Computed values

Within DFT-r2SCAN, CaV<sub>3</sub>O<sub>8</sub> in P2<sub>1</sub>/m is found to have a volume of 12.5 Å^3/atom.

Within DFT-r2SCAN, CaSn3O4 in P-62c is found to have a volume of 17.2 Å^3/atom.

HfCuGe<sub>2</sub> in P4/nmm was studied in DFT-r2SCAN, where its volume equals 16.1 Å^3/atom.

SrCa3O4 in R-3m was studied in DFT-r2SCAN, where its volume equals 14.6 Å^3/atom.